First-principles data

| formula | symmetry | system | functional | electron affinity [eV] |
|---|---|---|---|---|
| BaSO4 | Pnma | (100) surface, 4.4 Å film | r²SCAN+D3(BJ)-ATM | 1.06 |
| RbInPo | Cmcm | (001) surface, 11.0 Å film | PBEsol | 2.90 |
| TlHCl₂ | P2₁/m | nanosheet, 1 layer thick | rVV10 | 3.63 |
| Ge3Si | P21/m | (100) surface, 13.7 Å film, hydrogen-capped | HSEsol | 3.41 |